Computed values

Task: estimate the r²SCAN+rVV10 result for C2H7IN6 (Pna2_1, no. 33).
Answer: distance to the next valence band 0.00 eV

Q: What does r²SCAN+rVV10 give for C8H5BrN4 (P2_1/c, no. 14)?
A: The distance to the next valence band is 0.00 eV.

Task: estimate the r²SCAN+rVV10 result for Sn4OS3 (Pmn2_1, no. 31).
Answer: distance to the next valence band 0.00 eV

Q: What does r2SCAN meta-GGA give for RbF4 (P1, no. 1)?
A: The distance to the next valence band is 0.00 eV.

Q: What does r²SCAN+rVV10 give for ordered Hf0.75Zr0.25Se2 (R-3m, no. 166)?
A: The distance to the next valence band is 0.00 eV.

Q: What does r²SCAN+rVV10 give for ordered K0.5Na0.5GaBr4 (R-3, no. 148)?
A: The distance to the next valence band is 0.00 eV.

Q: What does r2SCAN meta-GGA give for K2GeO2 (P-1, no. 2)?
A: The distance to the next valence band is 0.28 eV.

Task: estimate the r2SCAN meta-GGA result for KNaO (P4/nmm, no. 129).
Answer: distance to the next valence band 0.00 eV

Q: What does r2SCAN meta-GGA give for MgSiAsP (Cc, no. 9)?
A: The distance to the next valence band is 0.22 eV.

Q: What does r2SCAN meta-GGA give for K2S3O6 (Pnma)?
A: The distance to the next valence band is 0.00 eV.

Task: estimate the r²SCAN+rVV10 result for C3H4KN3OS3 (P-1).
Answer: distance to the next valence band 0.04 eV

Q: What does r2SCAN meta-GGA give for Rb2TeO3 (P-3, no. 147)?
A: The distance to the next valence band is 0.09 eV.

Q: What does r²SCAN+rVV10 give for KAcZnS3 (P21/m)?
A: The distance to the next valence band is 0.00 eV.

Task: estimate the r²SCAN+rVV10 result for C9H10N4O4 (P-1, no. 2).
Answer: distance to the next valence band 0.01 eV

Q: What does r2SCAN meta-GGA give for Na2BiScO4 (P2/m, no. 10)?
A: The distance to the next valence band is 1.65 eV.

Q: What does r2SCAN meta-GGA give for BeAs2 (P21/c)?
A: The distance to the next valence band is 0.00 eV.

Task: estimate the r²SCAN+rVV10 result for Be(BH4)2 (C2/c, no. 15).
Answer: distance to the next valence band 0.01 eV

Task: estimate the r2SCAN meta-GGA result for Y6ZnGe2S14 (P3, no. 143).
Answer: distance to the next valence band 0.00 eV

Q: What does r²SCAN+rVV10 give for ordered Ba0.5Sr0.5S (R-3m, no. 166)?
A: The distance to the next valence band is 0.00 eV.

Q: What does r2SCAN meta-GGA give for Y2InO4Br (Cmcm, no. 63)?
A: The distance to the next valence band is 0.00 eV.

Task: estimate the r²SCAN+rVV10 result for HgSiSe3 (P-1, no. 2).
Answer: distance to the next valence band 0.31 eV

Task: estimate the r2SCAN meta-GGA result for SrSnV2O8 (C2/c).
Answer: distance to the next valence band 0.00 eV

Q: What does r²SCAN+rVV10 give for PbPtCl6 (R-3m)?
A: The distance to the next valence band is 0.10 eV.

Task: estimate the r2SCAN meta-GGA result for SrCuScS3 (Cmcm, no. 63).
Answer: distance to the next valence band 0.06 eV

Task: estimate the r²SCAN+rVV10 result for Cs5AsP4S12 (P4_2/m, no. 84).
Answer: distance to the next valence band 0.00 eV

Q: What does r2SCAN meta-GGA give for MgCdS2 (R-3m)?
A: The distance to the next valence band is 0.00 eV.

Q: What does r²SCAN+rVV10 give for Rb4GeBr6 (R-3c)?
A: The distance to the next valence band is 0.00 eV.

Q: What does r²SCAN+rVV10 give for RbPd2Se3 (R-3m, no. 166)?
A: The distance to the next valence band is 0.00 eV.

Q: What does r2SCAN meta-GGA give for LiTa3Ir4Sb4 (I-42m, no. 121)?
A: The distance to the next valence band is 0.00 eV.

Task: estimate the r2SCAN meta-GGA result for PbPdP2O7 (Pnma).
Answer: distance to the next valence band 0.00 eV

Q: What does r2SCAN meta-GGA give for SrCO3 (P21/m)?
A: The distance to the next valence band is 0.37 eV.

Task: estimate the r²SCAN+rVV10 result for C12H23PSe (P-1, no. 2).
Answer: distance to the next valence band 0.03 eV